DFT results

crystal, symmetry, functional, remark, net magnetization [Bohr magnetons per atom]
MgMo3O12Zr, "Pna21, No. 33", HSEsol, -, 0.00
CoCuSn2Zr2, "P-4m2, No. 115", r2SCAN, -, 0.00
SiTeZr, "P4/nmm, No. 129", r2SCAN+D4, -, 0.00
AgTe5, "Cmcm, No. 63", r2SCAN+D4, -, 0.00
baryte (BaO4S), -, HSE06, -, 0.00
Cu5Pd2, "Cmmm, No. 65", r2SCAN+rVV10, -, 0.00
Zr2MnFe3, R-3m, r2SCAN, -, 1.18
tetragonal Na2S4SnZn, -, r2SCAN+rVV10, -, 0.00
CoHf2V3, "R-3m, No. 166", r2SCAN, -, 0.00
Fe6PbSi, "P4/mmm, No. 123", r2SCAN, -, 1.96
NTiY2, "Immm, No. 71", r2SCAN+rVV10, the magnetic order is undecided, 0.07
Mg3BeS4, I-42m, r2SCAN, -, 0.00
Sr2Rh3Ga9, C2/c, r2SCAN, -, 0.00
Sc5Ga6, Cmmm, r2SCAN, the magnetic order is undecided, 0.09
Ni-diopside (CaNiO6Si2), -, r2SCAN, -, 0.00
ScNi2Ga, Fm-3m, r2SCAN, -, 0.00
Sn3Ti2, "Fmmm, No. 69", r2SCAN, the magnetic order is undecided, 0.01
Ca5Pd2Sb, "I4/mcm, No. 140", r2SCAN, -, 0.00
ZrTi5C3, C2/m, r2SCAN, -, 0.00
Ga3N20O56W, "P1, No. 1", r2SCAN, the magnetic order is undecided, 0.01
GeLiO5Ta, "C2/c, No. 15", HSE06, -, 0.00
Co2PbZr2, "Cmmm, No. 65", r2SCAN, -, 0.00
BSi3Ta5, "P63/mcm, No. 193", r2SCAN, -, 0.00
H3La2O9Sb3, "Pnma, No. 62", r2SCAN, -, 0.00
Ni16MnSn15O48, R3, r2SCAN+U, the magnetic order is undecided, 0.04
Ti35W, "P-6m2, No. 187", r2SCAN, -, 0.00
KCaCl3, Cmcm, r2SCAN, -, 0.00
AlCu2InSe2Te2, "C2, No. 5", r2SCAN+rVV10, -, 0.00
C2GaHf4, "P63/mmc, No. 194", r2SCAN, -, 0.00
GeIn2Se, "I-42d, No. 122", r2SCAN+rVV10, -, 0.00
In16Nb15O48Re, "R3, No. 146", r2SCAN+rVV10, the magnetic order is undecided, 0.04
SrBiVO5, P-1, PBEsol, -, 0.00